## MnTc3O8 [C2/m], (20-1) slab
r2SCAN results
vacuum work function: 5.79 eV

## Cr3Si-type triniobium aluminide, (111) slab
r2SCAN results
vacuum work function: 3.85 eV

## MnRu3 [Pm-3m], (211) slab
r2SCAN results
vacuum work function: 4.40 eV

## Ti2Cr2GaC3 [P63/mmc], (10-12) surface
r2SCAN results
vacuum work function: 4.02 eV

## Y2Mn3Ni [R-3m], (01-12) slab
r2SCAN results
vacuum work function: 3.11 eV

## Mo3B [Cmcm], (021) slab
r2SCAN results
vacuum work function: 4.57 eV

## PbZr2O2 [I4/mmm], (103) slab
PBEsol results
vacuum work function: 3.86 eV

## Ta3Te [C2/m], (001) slab
r2SCAN results
vacuum work function: 4.66 eV